Simulation summary

KP2BiS6 [P2_1], Se substituting for S (site 2 of 6), 1 in 24 by MS-PBEl (remark: doubtful: it includes the strain energy of another functional's geometry) → substitution energy E_sub 0.26 eV
Ga3Al4BN8 [Cm], In substituting for Ga (site 2 of 2), 1 in 12 by HSE06 → substitution energy E_sub 2.13 eV
Ti6PdSn [Pm-3], W substituting for Ti, 1 in 24 by PET-OMAD-S (machine-learned potential) → substitution energy E_sub 0.56 eV
ZrCo3Si2 [P6/mmm], Ga substituting for Si, 1 in 12 by HSE06 → substitution energy E_sub 1.33 eV